Computed values

With PBEsol+SOC, we obtain for Mn (space group P6$_3$/mmc) (at 10 GPa, started as P63/mmc) an average DOS within approximately ±0.2 eV of the Fermi level of 1.294 states/eV per atom.
With MS-PBEl, we obtain for BaSrHg2P2 (space group P-3m1, trigonal) an average DOS within approximately ±0.2 eV of the Fermi level of 0.549 states/eV per atom.
With DFT-LDA, we obtain for InCa$_5$ (space group C2/m) (remark: doubtful) an average DOS within approximately ±0.2 eV of the Fermi level of 0.963 states/eV per atom.
With mBEEF, we obtain for Cu$_3$Cr (space group I4/mmm) (remark: not the ground state) an average DOS within approximately ±0.2 eV of the Fermi level of 0.315 states/eV per atom, a spin polarization near the Fermi level of 3.36 % and a highest spin moment of any atom of 3.665 μ_B.
Calculations on IrLu$_5$LaS$_2$ (space group Amm2) with r²SCAN yield an average DOS within approximately ±0.2 eV of the Fermi level of 0.824 states/eV per atom.
With AM05, we obtain for Ga$_2$CuIr$_2$FeTi$_2$ (space group P-4m2) an average DOS within approximately ±0.2 eV of the Fermi level of 0.525 states/eV per atom, a spin polarization near the Fermi level of 22.55 % and a highest spin moment of any atom of 1.074 μ_B.
Calculations on IrGe (space group P6$_3$mc) with optB88-vdW yield an average DOS within approximately ±0.2 eV of the Fermi level of 0.578 states/eV per atom, an average Fermi velocity of 5.399 10⁵ m/s and a ΔE (vs. Pnma phase) of 480.1 meV atom⁻¹.
Calculations on SnTiSSe$_3$ (space group Cm) (-1% biaxial strain in the (100) plane) with HSE06+D3(BJ) yield an average DOS within approximately ±0.2 eV of the Fermi level of 0.133 states/eV per atom.
With vdW-DF-C09, we obtain for Ga$_5$Ni$_2$Pt$_2$Ru (space group P4mm) (at 6 GPa) an average DOS within approximately ±0.2 eV of the Fermi level of 0.414 states/eV per atom.
With r²SCAN, we obtain for KrF$_2$ (space group Fm-3m) an average DOS within approximately ±0.2 eV of the Fermi level of 3.040 states/eV per atom and an average Fermi velocity of 0.913 10⁵ m/s.
With r²SCAN-L, we obtain for AuRh$_2$ (space group P-3m1) an average DOS within approximately ±0.2 eV of the Fermi level of 1.425 states/eV per atom and an average Fermi velocity of 3.330 10⁵ m/s.
With LDA (VWN), we obtain for WHf$_2$C$_2$N (space group Imm2) an average DOS within approximately ±0.2 eV of the Fermi level of 0.318 states/eV per atom.
With r²SCAN, we obtain for NiCoP (space group P4/nmm) (remark: doubtful: the average over energy may be far from the value at the Fermi level itself, and can even change the other way) an average DOS within approximately ±0.2 eV of the Fermi level of 0.167 states/eV per atom.
Calculations on YMnCuSb2 (space group I-4m2) with MS1 (remark: not the ground state) yield an average DOS within approximately ±0.2 eV of the Fermi level of 0.574 states/eV per atom, a spin polarization near the Fermi level of -46.37 % and a highest spin moment of any atom of 3.673 μ_B.
Calculations on Si$_5$GeC$_4$ (space group Imm2) with LAK yield an average DOS within approximately ±0.2 eV of the Fermi level of 0.067 states/eV per atom.
Calculations on Mn5Ga (space group Cmmm) (+1% biaxial strain in the (001) plane) with DFT-LDA yield an average DOS within approximately ±0.2 eV of the Fermi level of 1.142 states/eV per atom, a spin polarization near the Fermi level of 32.66 % and a highest spin moment of any atom of 2.469 μ_B.
Calculations on Nb2IrAl5 (space group C2/m) with r²SCAN yield an average DOS within approximately ±0.2 eV of the Fermi level of 0.517 states/eV per atom.
Calculations on VMoHfTe$_6$ (space group P3m1) with r²SCAN+rVV10 yield an average DOS within approximately ±0.2 eV of the Fermi level of 0.524 states/eV per atom, a spin polarization near the Fermi level of 42.42 % and a highest spin moment of any atom of 1.698 μ_B.
Calculations on Hf2TiMoN2 (space group Amm2) with r²SCAN+SOC yield an average DOS within approximately ±0.2 eV of the Fermi level of 0.477 states/eV per atom.
With mBEEF, we obtain for Ti$_3$Fe$_4$Si (space group Im-3m) (at 5 GPa) an average DOS within approximately ±0.2 eV of the Fermi level of 0.095 states/eV per atom.
With HSE, we obtain for Sn$_4$CuNi$_2$Co (space group P3m1) (+3.38% shear strain between [0001] and [11-20]) an average DOS within approximately ±0.2 eV of the Fermi level of 0.416 states/eV per atom, an E$_{strain}$ of 4.626 meV atom⁻¹ and a τ of 2.517 GPa.
With r²SCAN+rVV10, we obtain for MoTi$_2$Te$_6$ (space group C2/m) (remark: doubtful) an average DOS within approximately ±0.2 eV of the Fermi level of 0.352 states/eV per atom.
With vdW-DF-cx, we obtain for ZnFe$_3$ (space group I4/mmm) an average DOS within approximately ±0.2 eV of the Fermi level of 0.694 states/eV per atom, an average Fermi velocity of 3.020 10⁵ m/s, a spin polarization near the Fermi level of -38.21 %, a highest spin moment of any atom of 2.332 μ_B and a ΔE (vs. Fm-3m phase) of -10.89 meV atom⁻¹.
With GGA-PBEsol, we obtain for Re$_4$Ta$_3$Si (space group Pmmm) (on the lattice of V3Re4Si) an average DOS within approximately ±0.2 eV of the Fermi level of 0.456 states/eV per atom.